Q: What does rev-vdW-DF2 on r²SCAN+rVV10 geometries give for one C atom on isolated single-sheet h-BN with a divacancy defect (remark: r2SCAN+rVV10 missed the one such barrier measured; the top is a crossing of two spin states, not a saddle; partly strain, at r2SCAN+rVV10's lattice constant)?
A: The TS energy for passing through the layer relative to the pristine-layer adatom is -7.22 eV.